Computed values

When amorphous indium gallium zinc oxide (In:Ga:Zn = 2:1:1 in atomic ratio) with interstitial oxygen (at a site where it rests at charge 0 as a peroxide ion, with O bonded to Zn at 2.09 Å, Zn at 2.13 Å, In at 2.36 Å, and O bonded to Ga at 1.95 Å, Zn at 2.08 Å, In at 2.36 Å) is calculated with DD-PBE0 (remark: a learned potential made the glass; not checked against measurements, and a related check on crystals missed; a single hole may be bound too weakly; one site in one model; includes a lasting rearrangement of the glass), the (−/0) level's depth below the conduction band minimum is 0.79 eV, the (2−/−) level's depth below the conduction band minimum is 1.89 eV, the acceptor ionization energy (−/0) is 2.46 eV and the (2−/−) level relative to the valence band maximum is 1.35 eV.
We ran HSE06 ΔSCF on r2SCAN+rVV10 geometries on a C atom (bonded to 3 H and C) of intact adsorbed EtCOOH on bare Si(100) slab with p(2×2) dimer buckling (surface coverage 0.85 nm⁻²) and found that its C 1s binding energy (referenced to the vacuum level of the adsorbate-free surface, calibrated to one measured line) is 289.58 eV.
We ran DFT-PBEsol on silicon dioxide (SiO<sub>2</sub>) (space group P3<sub>1</sub>21) (α-quartz phase, sheared on the (01-11) plane in the [-12-1-3] direction, remaining stresses relaxed to zero) (remark: not checked against measurements; another distortion may set in much earlier; the indices depend on the axes' setting, which may be turned 180° about c from the usual one) and found that its γ<sub>eng</sub> at τ<sub>peak</sub> is 43.6 %.
When Ti at the Σ19 (116)[1-10] symmetric tilt grain boundary in bcc Mo (substituting for Mo, 1.63 solute atoms per nm²) is calculated with r2SCAN + Landauer transport (remark: this method missed its lab check on pure metals' clean boundaries; may not be converged), the Δγ<sub>GB</sub> (specific resistance change from the clean GB) is -0.014 fΩ m², the RA product is 0.837 fΩ m², the electron reflection coefficient R (mean) is 50.8 % and the specific Landauer conductance (per unit area) is 0.6070 ×10¹⁵ S/m².
When an O atom (bonded to 2 In and 1 Ga; to 3 In and 1 Ga without the defect; 2.78 Å from the defect) at interstitial H (charge -1; as a hydroxyl; nearest metals Ga at 2.4 Å, In at 2.4 Å, In at 2.7 Å, Ga at 2.9 Å and In at 2.9 Å) in amorphous 5:1:3 indium-gallium-zinc oxide is calculated with LAK on r2SCAN geometries (remark: such values missed their lab check; a learned potential made the glass; the structure isn't a minimum in HSE06; metals trap two of the electrons, and in HSE06 such forms are almost never as stable as charge +1; includes a lasting rearrangement of the glass), the oxygen-17 quadrupolar coupling C_Q is 4.85 MHz.
When an isolated Na⁰–Al⁰ atom pair (lowest state found, E(AB) − E(A) − E(B)) is calculated with scalar-relativistic ωB97M-V (remark: not checked against measurements), the pair potential V(r) at r = 0.1 Å is 10698.4 eV, the pair potential V(r) at r = 0.125 Å is 7515.5 eV, the pair potential V(r) at r = 0.15 Å is 5558.2 eV, the pair potential V(r) at r = 0.2 Å is 3323.2 eV, the pair potential V(r) at r = 0.25 Å is 2110.4 eV and the pair potential V(r) at r = 0.3 Å is 1397.5 eV.
We ran ωB97M-V//ωB97X-D3(BJ) on gaseous BiI2 (name: bismuth diiodide) and found that its Bi 6p weight in the excess-electron MO of the relaxed anion is 77 %, its I 5p weight in the excess-electron MO of the relaxed anion is 21 % and its RMS radius of the excess-electron orbital in the relaxed anion is 2.2 Å.
When the (211) surface of WSi2 (space group I4/mmm) (outer planes as cut: Si/W/Si/Si at depths of 0.0/0.5/1.0/1.4 Å, axes: 3.2 × 3.2 × 7.9 Å) is calculated with r2SCAN+rVV10//rev-vdW-DF2 (remark: not checked against measurements), the γ<sub>surf</sub> is 2.76 J/m2.
We ran DFT (r2SCAN) on a Zn atom (bonded to 5 O; 2.64 Å from the defect) at interstitial H (charge +1; as a hydroxyl; nearest metals Zn at 2.4 Å, Zn at 2.6 Å, Zn at 2.9 Å, In at 2.9 Å and In at 3.4 Å) in amorphous 1:1:2 indium-gallium-zinc oxide (remark: not checked against measurements; a learned potential made the glass; without the cell's charged background, about 0.2 eV higher per unit of positive charge; with the core hole its sign may differ) and found that its ΔE<sub>B</sub>(Zn 1s, initial state) with respect to the pristine-film Zn average is 0.38 eV and its initial-state Zn 1s core-level binding energy shift relative to the same atom in the defect-free structure is 0.33 eV.
We ran scalar-relativistic MP2 on an isolated pair of neutral Ne and Ta atoms (lowest electronic state found, relative to the separate atoms) (remark: not checked against measurements) and found that its pair potential V(r) at r = 0.6 Å is 574.1 eV and its pair potential V(r) at r = 0.7 Å is 323.1 eV.
We ran hybrid DFT (HSE06) on a H interstitial defect (H<sub>i</sub>) in β-gallia (most stable geometry for each charge state) (remark: not checked against measurements) and found that its relaxation volume in charge state +1 with the Fermi level at the valence band maximum is 2.9 Å3, its relaxation volume in charge state +1 with the Fermi level at the conduction band minimum is 10.3 Å3, its dΔE_f/dε for (001) in-plane biaxial strain (positive in tension), q = +1, ε<sub>F</sub> = 0 at the VBM is -39 meV/% and its formation energy strain slope, uniaxial tension ∥ [100], q = +1, E<sub>F</sub> − E<sub>VBM</sub> = 0 is -18 meV/%.
We ran a collision-limit estimate on ωB97M(2)//PBE0-D3(BJ) on the gas-phase reaction SiMe3(NEt2) → SiMe3 + NEt2 (remark: not checked against measurements) and found that its upper bound on log10(k∞/s⁻¹) at 200 °C is -24.4, its upper bound on log10(k∞/s⁻¹) at 300 °C is -16.7 and its upper bound on log10(k∞/s⁻¹) at 400 °C is -11.3.
We ran transition-state theory on PBE0-D3(BJ)//ωB97M-V on the gas-phase reaction GaBr3 + H2O → GaBr2(OH) + HBr (remark: not checked against measurements; the saddle lies below the separated products; the barrier from the reactants' complex may be much higher) and found that its log10 of the reaction frequency per molecule (s⁻¹) in 100 Pa of co-reactant at 200 °C is -1.2, its log10 of the reaction frequency per molecule (s⁻¹) in 100 Pa of co-reactant at 300 °C is -0.4 and its log10 of the reaction frequency per molecule (s⁻¹) in 100 Pa of co-reactant at 400 °C is 0.1.
We ran ωB97M-V/SMD//B3LYP-D4 with 12 explicit outer waters on aqueous [Hf(C3H2O4)(H2O)6]²⁺ (square antiprismatic, singlet, ligand bound by 2 carboxyl O; ligand, in any protonation state: malonate) and found that its combined IAO charge of all outer-sphere H2O molecules is 0.73 e.
We ran r2SCAN with a full core hole on an O atom (of a hydroxyl; neighbours In at 2.08 Å (which has 6 O), In at 2.20 Å (5 O); H at 0.971 Å; 0.97 Å from the defect) at interstitial H (charge +1; as a hydroxyl; nearest metals Ga at 2.4 Å, Zn at 2.5 Å, In at 2.5 Å, Zn at 2.7 Å and In at 2.7 Å) in amorphous 4:2:3 indium-gallium-zinc oxide (1 eV broadening, energies calibrated against the measured ZnO peak) (remark: such values missed their lab check; a learned potential made the glass) and found that its O K-edge onset energy (σ = 0.25 Mb) is 533.09 eV, its O K-edge absorption centroid position in the 528–548 eV window is 539.29 eV, its energy position of peak 1 of 2 in the O K-edge X-ray absorption near-edge structure is 535.0 eV and its energy position of oxygen K-edge XANES peak 2 of 2 is 537.9 eV.
We ran hybrid DFT (HSE06) on Fe on Ga's site in InGaZnO4 (space group P2/m) (Ga and Zn ordered in rows, charge 0, spin 5/2, about Cs symmetry, nucleus: O with 1 Ga at 1.87 Å, 2 Zn at 1.98 Å and 1 Fe at 2.17 Å, 2.17 Å from the atom with the most spin) and found that its ¹⁷O principal hyperfine coupling constant (smallest in magnitude) is -4.52 MHz, its ¹⁷O A-tensor eigenvalue of intermediate magnitude is -4.74 MHz, its principal component of A(¹⁷O) with the largest absolute value is -13.0 MHz and its core-polarization contribution to the ¹⁷O isotropic hyperfine coupling constant is 1.80 MHz.
We ran optB88-vdW//r2SCAN+rVV10 on the reaction C5HF6O2* + H2 → Hhfac + H* at a full inhibitor layer of hexafluoroacetylacetone (enol) (bound by Hhfac + NH2* → C5HO2F6* + NH3; 1.7 per nm²) on a-Si<sub>3</sub>N<sub>4</sub> slab terminated by NH<sub>2</sub> (4.3 nm⁻²) and NH (4.3 nm⁻²) (cell footprint 1.16 nm²) (remark: r2SCAN+rVV10 missed its lab check on layers' densities and losses; its edge-sharing tetrahedra may be unusually reactive; one patch of a glass that a learned potential made; the slab has a lower form) and found that its activation energy E<sub>a</sub> referenced to the adsorbed state is 2.02 eV, its transition-state energy relative to the separated reactants is 1.93 eV, its adsorbed-product state energy with respect to the isolated reactants is 0.53 eV, its reaction energy from the separated reactants to the separated products is 1.41 eV and its energy cost of desorbing the volatile by-product is 0.88 eV.
We ran DFT (r2SCAN) on a Pt-for-Si substitution (Pt<sub>Si</sub>) in zinc blende Si<sub>0.5</sub>Ge<sub>0.5</sub> (atomically ordered alloy, net magnetization 1 μB/cell (q = -1), 0 μB/cell (q = -2)) (remark: the same atoms are lower as another defect; the spin is unsure; one charge would lose its carrier to a band; this method missed its lab check) and found that its (2−/−) level relative to the valence band maximum is 0.90 eV and its (2−/−) level's depth below the conduction band minimum is -0.13 eV.
When gallium(III) antimonide (GaSb) is calculated with HSE06 (partly with r2SCAN force constants) + Boltzmann transport (3- and 4-phonon and isotope scattering) (remark: only informally compared with measurements), the κ<sub>lat</sub> at 300 K with boundary scattering (L = 20 nm) is 4.85 W/m-K, the κ<sub>lat</sub> at 300 K with boundary scattering (L = 100 nm) is 11.8 W/m-K and the κ<sub>lat</sub> at 300 K with boundary scattering (L = 1000 nm) is 25.7 W/m-K.
We ran r2SCAN+rVV10 on tetraisopropoxohafnium adsorbed on a full inhibitor layer of (dimethylamino)trimethylsilane (bound by SiMe3(NMe2) → SiC5H14N* + ½ H2; 1.9 per nm²) on Ru(0001) (clean surface) (cell footprint 1.57 nm²) and found that its nearest-neighbour distance from the molecule's Hf to inhibitor H is 3.29 Å, its Hf height of the precursor above the pristine layer's top heavy atom is 2.3 Å and its net Bader charge on the adsorbed molecule is -0.01 e.
We ran TASK on an O vacancy near the interface of SiO<sub>2</sub> on polar 4H-SiC surfaces (depth 2.6 Å in a-SiO<sub>2</sub> from interface 1, on Si-face 4H-SiC (0001), site with 2 Si bonds) (remark: one site in one model; shallow levels aren't counted) and found that its most stable defect charge state at the valence-band edge of 4H-SiC is 2 e and its equilibrium defect charge with E<sub>F</sub> aligned to the bottom of the conduction band of 4H-SiC is 0.00 e.
We ran scalar-relativistic MP2 on an isolated pair of neutral N and Na atoms (lowest electronic state found, relative to the separate atoms) (remark: not checked against measurements) and found that its pair potential V(r) at r = 0.7 Å is 72.83 eV, its pair potential V(r) at r = 0.8 Å is 45.10 eV, its pair potential V(r) at r = 0.9 Å is 29.48 eV, its pair potential V(r) at r = 1 Å is 20.10 eV, its pair potential V(r) at r = 1.1 Å is 14.03 eV and its pair potential V(r) at r = 1.2 Å is 9.860 eV.
We ran PBE0-D3(BJ)//ωB97X-D3(BJ) on gaseous BHI (name: hydridoiodoboron) (remark: not checked against measurements) and found that its vertical ionization energy is 8.36 eV, its electron affinity (vertical) is 0.57 eV, its adiabatic electron affinity E<sub>ea</sub> is 0.99 eV and its VDE of the anion is 1.70 eV.
We ran transition-state theory on r2SCAN+rVV10 (no better than guessing on published processes) on the initial uptake of tetrakis(dimethylamido)hafnium with no inhibitor on bare W(110) versus amorphous Si2N2O with 1.7 NH2, 3.4 OH and 3.4 NH per nm² (precursor at 10 Pa) (remark: this method missed its lab check on sticking probabilities; first steps on ideal surfaces, not a film's selectivity; one patch of a glass that a learned potential made; the limits are for a further step that takes 1 s or no time; the slab has a lower form; this approach missed its lab check on selectivity; uptake on W(110) may be too high) and found that its log10 uptake-rate ratio, W(110) over Si<sub>2</sub>N<sub>2</sub>O, at 350 °C (lower bound) is 2.0 and its upper bound for the uptake rate on W(110) relative to that on Si<sub>2</sub>N<sub>2</sub>O, as log10, at 350 °C is 3.
When heavily doped InP (F-43m) with 3.7% substitution of In by Cd ([Cd] = 7.3×10²⁰ cm⁻³) (neutral dopants in a periodic supercell, lattice constants fixed at the undoped r2SCAN+rVV10 values, without SOC) is calculated with LAK on r2SCAN geometries (remark: the same calculation in HSE06 missed its lab check), the increase in the optical absorption threshold energy is 0.298 eV, the m*<sub>opt</sub> (holes) is 0.569 mₑ and the bare plasma frequency ω<sub>p</sub> is 1.33 eV.
We ran DFT (r2SCAN) on an O atom (bonded to 1 In and 3 Zn; 3.69 Å from the defect) at interstitial H (charge +1; as a hydroxyl; nearest metals Zn at 2.4 Å, Zn at 2.6 Å, Zn at 2.6 Å, Zn at 2.6 Å and Zn at 2.7 Å) in amorphous In-Zn-O with In:Zn = 1:2 (remark: such values missed their lab check; a learned potential made the glass; the structure isn't a minimum in HSE06) and found that its oxygen-17 quadrupolar coupling C_Q is 1.86 MHz and its quadrupole asymmetry parameter η is 0.72.
We ran r2SCAN+rVV10 on a free-standing (011) slab of polar orthorhombic (Pca21) HfO<sub>2</sub> with 8 cation layers (polar c axis, coverage of 2 H<sub>2</sub>O per 37 Å² on each face) (remark: not checked against measurements) and found that its cation interlayer distance d_7,8, counted from the positive polar face is 1.631 Å.
We ran ωB97M-V//ωB97X-D3(BJ) on gaseous Ga(NCO)3 (name: tris(isocyanato)gallium) and found that its contribution of nitrogen 2p atomic orbitals to the molecular orbital that loses an electron on vertical ionization is 62 %, its contribution of oxygen 2p atomic orbitals to the molecular orbital that loses an electron on vertical ionization is 34 % and its r<sub>rms</sub> of the orbital vacated on vertical ionisation is 2.6 Å.
We ran DFT (r2SCAN) on metallic rhodium (Rh) (space group Fm-3m) (fully relaxed (001)[100] shear deformation) and found that its relative change in shear-plane spacing at 15.8% shear strain is 3.9 % and its relative change in shear-plane spacing at 17.5% shear strain is 4.7 %.
We ran r2SCAN on r2SCAN+rVV10 geometries on a C atom (bonded to 3 H and Si, and to Ti of the surface; one of 2 alike) of intact adsorbed SiMe3(NHSiMe3) on bare C54-TiSi2(001) (coverage 0.64 per nm²) (remark: the thin slab distorts; the surface is metastable, as it has a lower form; a bond of the surface opens) and found that its Q<sub>Bader</sub> of C (ground state) is -0.84 e, its Bader charge of C with the core hole (hole charge included) is -1.51 e, its adsorbate Bader electron gain in the core-hole state (overstates charge transfer) is 0.33 and its max–min spread in initial-state C 1s chemical shifts among like atoms is 0.12 eV.
We ran PBE0-D3(BJ) on the gas-phase reaction BH2(OMe) → BH2 + OMe and found that its initial-state B-O bond length for the ligand that is lost is 1.339 Å, its sum of Wiberg-Mayer bond orders to the leaving ligand is 1.30, its relaxed force constant of the bond that breaks is 708 N/m, its Bader fragment charge of the leaving ligand before dissociation is -0.77 e and its vertical bond dissociation energy, electronic energy only is 601 kJ mol⁻¹.
We ran HSE06 on r2SCAN geometries on an O atom (bonded to 1 In, 2 Ga and 1 Zn; 2.90 Å from the defect) at an O vacancy (charge +2; the missing O was bonded to 2 In, 1 Ga and 1 Zn; nearest metals Zn at 2.5 Å, In at 2.8 Å, Ga at 2.8 Å, In at 3.3 Å and In at 3.5 Å) in amorphous 3:2:1 indium-gallium-zinc oxide (remark: such values missed their lab check; a learned potential made the glass; includes a lasting rearrangement of the glass) and found that its oxygen-17 quadrupolar coupling C_Q is 1.01 MHz.